DFT results

1. fluorinated monoclinic HfO2(-111), with 18.3 F per nm², reaction Hf* + 4 F* + Hhfac(g) → Hf vacancy + HfF3(hfac)(g) + HF(g) at a top Hf atom (originally bonded to already come out onto the surface, 6.3 Å from its site, and has 6 F), in a rebuilt form of the surface, 1.31 nm² cell: RPBE//r²SCAN+rVV10 (remark: r2SCAN+rVV10 missed its lab check on which materials etch; the surface has many rebuilt forms, and lower ones may exist; the surface is metastable, as it has a lower form) total reaction energy per atom removed 1.24 eV
2. regular In–O bond near the interface between amorphous InGaZn₄O₇ and amorphous Al₂O₃ on top of it, 2.0 Å into the amorphous InGaZn4O7 from interface 2, total charge 0, reaction: In-O + H2O → In-OH + H-O: HISS (remark: one path at one site in one model; not checked against measurements) relative energy of the initial state (zero: separated neutral site and H₂O gas molecule) 0.36 eV, energy of the final state with respect to the neutral site plus free H₂O 0.21 eV
3. gas-phase dissociative ionization e⁻ + ZrCl(NMe2)2 → ZrCl(NMe2)⁺ + NMe2 + 2 e⁻: ωB97M-V//ωB97X-D3(BJ) (remark: not checked against measurements) minimum energy thermochemically required for the reaction at 0 K 10.16 eV
4. amorphous 2:1:2 indium-gallium-zinc oxide, Zn atom (bonded to 4 O and 1 H; to 4 O without the defect; 1.74 Å from the defect) at interstitial H (charge -1; as H on metal; nearest metals Zn at 1.7 Å, Zn at 1.7 Å, In at 2.7 Å, In at 3.2 Å and Zn at 3.4 Å): LAK on r²SCAN geometries (remark: such values missed their lab check; a learned potential made the glass; usually not the lowest form at this charge) C_Q (e²qQ/h) of ⁶⁷Zn 17.7 MHz
5. gas-phase dissociative ionization e⁻ + MoO2Cl2(NHMe2) → MoO2Cl(NHMe2)⁺ + Cl + 2 e⁻: PBE0-D3(BJ)//ωB97X-D3(BJ) (remark: not checked against measurements) minimum energy thermochemically required for the reaction at 0 K 10.49 eV
6. a-SiO₂ on (2̄01)-oriented β-Ga₂O₃, O atom (bonded to 4 Ga at 1.88 to 2.13 Å; 6.1 Å into the β-Ga2O3 from the interface) in a stack: HSE06 ΔSCF (remark: atoms' shifts narrowly missed their lab check; one small model of the interface) EB(O 1s) − mean EB(O 1s, β-Ga₂O₃ interior) 0.14 eV
7. gaseous SiF3(OMe), name: trifluoro(methoxy)silane: binary-encounter-Bethe (BEB) theory on Hartree-Fock orbitals with an ωB97M-V threshold (remark: not checked against measurements) Maxwellian electron-impact ionization rate coefficient at Te = 2 eV 3.3e-17 m³/s, Maxwellian electron-impact ionization rate coefficient at Te = 3 eV 4.3e-16 m³/s, Maxwellian electron-impact ionization rate coefficient at Te = 5 eV 4.5e-15 m³/s, Maxwellian electron-impact ionization rate coefficient at Te = 10 eV 3.5e-14 m³/s
8. am-Ga₂O₃, Ga atom (bonded to 5 O; 3.21 Å from the defect) at interstitial H (charge -1; as a hydroxyl; nearest metals Ga at 2.4 Å, Ga at 2.5 Å, Ga at 2.5 Å, Ga at 2.6 Å and Ga at 2.9 Å): DFT (r2SCAN) (remark: such values missed their lab check; a learned potential made the glass; metals trap two of the electrons, and in HSE06 such forms are almost never as stable as charge +1) ⁷¹Ga QCC (C_Q) -7.6 MHz, electric-field-gradient (EFG) asymmetry η 0.80
9. bare Mo(110), reaction ZnEt2 → C4H9Zn* + H* (by C-H scission; ZnEt2 = diethylzinc) at a full inhibitor layer of (dimethylamino)trimethylsilane (bound by SiMe3(NMe2) → SiC5H14N* + ½ H2; 2.0 per nm²), 1.54 nm² cell: rev-vdW-DF2//r²SCAN+rVV10 (remark: not checked against measurements; other bonds change too; the inhibitors move aside, over an unknown barrier) E(adsorbed products) − E(separated reactants) -2.46 eV
10. amorphous In-Ga-Zn oxide (In:Ga:Zn = 2:2:1), Ga atom (bonded to 5 O at 1.85 to 2.10 Å), defect-free, quenched sample 1: r²SCAN with semicore states (remark: such values missed their lab check; a learned potential made the glass) ⁷¹Ga QCC (C_Q) 13.7 MHz
11. isolated neutral H–W diatomic system, b = 0 trajectory on the lowest electronic state found, as a function of relative translational energy: scalar-relativistic MP2 (remark: not checked against measurements) distance of closest approach at 300 eV 0.3681 Å, distance of closest approach at 1000 eV 0.2222 Å, distance of closest approach at 3000 eV 0.1287 Å
12. HCO on the (0001) surface of ruthenium: RPBE//rev-vdW-DF2 (remark: the same calculation in rev-vdW-DF2 missed its lab check; some starts fell apart, so it may be short-lived) formation energy relative to CH₄(g), H₂O(g) and H₂(g) 1.88 eV